Simulation summary

crystal  space group  measured  theory  remark  result
Al2Ga2BP5  Cm  -  LDA  -  onset of strong absorption (10 per μm) 2.979 eV; reflectance at 589 nm 32.42 %; refractive index at 589 nm 3.644; extinction coefficient at 589 nm 0.062; refractive index at 193 nm 1.296; extinction coefficient at 193 nm 2.864
AgLiCdSiS4  I-4  -  GW (G0W0@r²SCAN)  -  onset of strong absorption (10 per μm) 4.260 eV; reflectance at 589 nm 15.38 %; refractive index at 589 nm 2.291; extinction coefficient at 589 nm 0.000; refractive index at 193 nm 2.444; extinction coefficient at 193 nm 1.249
Ir2As2TeSe  P21  -  r2SCAN  -  onset of strong absorption (10 per μm) 2.019 eV; reflectance at 589 nm 47.18 %; refractive index at 589 nm 5.305; extinction coefficient at 589 nm 0.650; refractive index at 193 nm 1.704; extinction coefficient at 193 nm 2.492
ZrO2  Pnma  ZrO2 (phase not stated): refractive index = 2.2 (at 633 nm)  PBEsol  -  onset of strong absorption (10 per μm) 4.737 eV; reflectance at 589 nm 13.76 %; extinction coefficient at 589 nm 0.000; refractive index at 193 nm 2.127; extinction coefficient at 193 nm 1.214
Al8GaInAs4Sb6  Pm  -  mTASK  -  onset of strong absorption (10 per μm) 3.060 eV; reflectance at 589 nm 25.49 %; refractive index at 589 nm 3.039; extinction coefficient at 589 nm 0.039; refractive index at 193 nm 1.680; extinction coefficient at 193 nm 2.885
Zr2TiS3Se3  R3  -  TASK  -  onset of strong absorption (10 per μm) 1.590 eV; reflectance at 589 nm 38.66 %; refractive index at 589 nm 3.910; extinction coefficient at 589 nm 1.178; refractive index at 193 nm 2.000; extinction coefficient at 193 nm 1.608
Li3FrS2  P-3m1  -  PBE0  -  onset of strong absorption (10 per μm) 4.963 eV; reflectance at 589 nm 6.909 %; refractive index at 589 nm 1.713; extinction coefficient at 589 nm 0.000; refractive index at 193 nm 1.858; extinction coefficient at 193 nm 1.328
VNbLu2O8  I-4m2  -  PBEsol  -  onset of strong absorption (10 per μm) 3.758 eV; reflectance at 589 nm 15.99 %; refractive index at 589 nm 2.333; extinction coefficient at 589 nm 0.000; refractive index at 193 nm 2.521; extinction coefficient at 193 nm 1.143
CuAgCs2Br5Cl  I4mm  -  HSE06  doubtful  onset of strong absorption (10 per μm) 0.489 eV; reflectance at 589 nm 24.32 %; refractive index at 589 nm 1.029; extinction coefficient at 589 nm 1.150; refractive index at 193 nm 2.019; extinction coefficient at 193 nm 0.362
ordered ZnAs1.25P0.75  P1  -  r2SCAN  -  onset of strong absorption (10 per μm) 2.136 eV; reflectance at 589 nm 36.84 %; refractive index at 589 nm 4.045; extinction coefficient at 589 nm 0.406; refractive index at 193 nm 1.713; extinction coefficient at 193 nm 2.571
SnAg2MgSe4  C2  -  r²SCAN-L  -  onset of strong absorption (10 per μm) 1.699 eV; reflectance at 589 nm 25.99 %; refractive index at 589 nm 2.518; extinction coefficient at 589 nm 1.111; refractive index at 193 nm 2.111; extinction coefficient at 193 nm 1.727
Mg2Al3GaGe2N8  Cm  -  r2SCAN  -  onset of strong absorption (10 per μm) 4.251 eV; reflectance at 589 nm 15.28 %; refractive index at 589 nm 2.282; extinction coefficient at 589 nm 0.050; refractive index at 193 nm 2.830; extinction coefficient at 193 nm 0.850
WMoCuYO8  P1  -  BEEF-vdW  -  onset of strong absorption (10 per μm) 1.678 eV; reflectance at 589 nm 20.47 %; refractive index at 589 nm 2.293; extinction coefficient at 589 nm 0.830; refractive index at 193 nm 2.021; extinction coefficient at 193 nm 1.013
In2Cd4CuNaS8  Amm2  -  mBEEF  -  onset of strong absorption (10 per μm) 2.424 eV; reflectance at 589 nm 19.95 %; refractive index at 589 nm 2.577; extinction coefficient at 589 nm 0.285; refractive index at 193 nm 2.407; extinction coefficient at 193 nm 1.389
Cs2LiAgBrCl3  Pmm2  -  M11  -  onset of strong absorption (10 per μm) 9.773 eV; reflectance at 589 nm 4.169 %; refractive index at 589 nm 1.513; extinction coefficient at 589 nm 0.000; refractive index at 193 nm 1.592; extinction coefficient at 193 nm 0.000
Ag2B2TeSe3  P1  -  PBEsol  -  onset of strong absorption (10 per μm) 2.217 eV; reflectance at 589 nm 37.29 %; refractive index at 589 nm 4.116; extinction coefficient at 589 nm 0.280; refractive index at 193 nm 1.910; extinction coefficient at 193 nm 1.990